crystal  space group  system  theory  result
ScAl$_2$Si  P4/mmm, no. 123  gallium at the aluminum position, 1/16 substitution  LDA  D(E) averaged from about 0.4 eV below to about 0.4 eV above E$_F$ 0.398 states/eV per atom
Mg$_4$GaSn  P4/mmm, no. 123  -  r2SCAN  B$_0$ 46 GPa
UNI  P4/nmm, no. 129  2D sheet, 1 monolayer  HISS  magnetic moment 0.67 μ_B/atom
Mg3Pt12Bi  P4/mmm  -  HSE06  D(E) averaged from about 0.4 eV below to about 0.4 eV above E$_F$ 0.529 states/eV per atom